First-principles data

r²SCAN+rVV10 predicts that germanium(II) sulfide in P4/nmm, tetragonal has a distance to the next valence band of 0.37 eV. r2SCAN gives dibismuth trisulfate in P2₁/c, monoclinic a distance to the next valence band of 0.00 eV. r2SCAN predicts that Ho2O3 in Ia-3 has a distance to the next valence band of 0.00 eV. r²SCAN+rVV10 gives C₆H₂O₂N₂Cl₂ in P1̄, triclinic a distance to the next valence band of 0.02 eV. r²SCAN+rVV10 gives Cs₂Ni₃Te₄ in Fmmm, orthorhombic a distance to the next valence band of 0.43 eV. r2SCAN gives Al₂(HPO₃)₃·4H₂O in P2₁, monoclinic a distance to the next valence band of 0.00 eV. r2SCAN predicts that Ra₂CePtO₆ in Fm3̄m, cubic has a distance to the next valence band of 0.00 eV. r2SCAN predicts that YSiSe3 in P21/c has a distance to the next valence band of 0.29 eV. r2SCAN predicts that Rb₂Li₁₄Pd₃O₁₄ in Immm, orthorhombic has a distance to the next valence band of 0.04 eV. r²SCAN+rVV10 predicts that C₂H₃KN₈O₂ in P1̄, triclinic has a distance to the next valence band of 0.07 eV. r²SCAN+rVV10 predicts that AcPtI in P3̄m1, trigonal has a distance to the next valence band of 0.78 eV. r²SCAN+rVV10 gives DyH2I in R-3m a distance to the next valence band of 0.94 eV. r2SCAN gives YMgCuP₂ in P3m1, trigonal a distance to the next valence band of 0.00 eV. r²SCAN+rVV10 gives C13H16O3 in P21 a distance to the next valence band of 0.00 eV. r²SCAN+rVV10 predicts that TlLaS₂ in R3̄m, rhombohedral has a distance to the next valence band of 1.02 eV. r²SCAN+rVV10 predicts that C₁₁H₁₁BrN₂O₂S in P1̄, triclinic has a distance to the next valence band of 0.10 eV. r²SCAN+rVV10 predicts that Rb3Bi2Br9 in P21/c has a distance to the next valence band of 0.00 eV. r2SCAN gives Hf₂(PO₄)₂(SeO₄) in Cc, monoclinic a distance to the next valence band of 0.07 eV. r²SCAN+rVV10 predicts that Cs₂YCuBr₆ in Fm3̄m, cubic has a distance to the next valence band of 0.00 eV. r2SCAN gives RhP3O9 in P-1 a distance to the next valence band of 0.04 eV. r2SCAN gives Na₂Li₂OsO₆ in P3̄1m, trigonal a distance to the next valence band of 0.07 eV. r2SCAN predicts that Pb₄O(BO₃)(PO₄) in P2₁/c, monoclinic has a distance to the next valence band of 0.00 eV. r²SCAN+rVV10 gives Tl₄Tb₃ErS₈ in R3̄m, rhombohedral a distance to the next valence band of 0.79 eV. r2SCAN gives Er2WO6 in P2/c a distance to the next valence band of 0.00 eV. r2SCAN gives Ba₃Y₂MoO₉ in C2/c, monoclinic a distance to the next valence band of 0.00 eV. r2SCAN predicts that NH4CaCl3 in Pmc21 has a distance to the next valence band of 0.01 eV. r2SCAN gives KRhBeH₆ in P312, trigonal a distance to the next valence band of 0.00 eV. r2SCAN gives Ac2InSbO7 in Imma a distance to the next valence band of 0.20 eV. r²SCAN+rVV10 predicts that Tl₃PmSm₂S₆ in C2/m, monoclinic has a distance to the next valence band of 1.07 eV. r2SCAN gives AcGaZrO₅ in C2/c, monoclinic a distance to the next valence band of 0.00 eV. r2SCAN predicts that Cs₃SnF₇ in P4/mbm, tetragonal has a distance to the next valence band of 0.00 eV. r2SCAN gives Na₂Tl(CO₃)(PO₄) in P2₁/m, monoclinic a distance to the next valence band of 0.00 eV.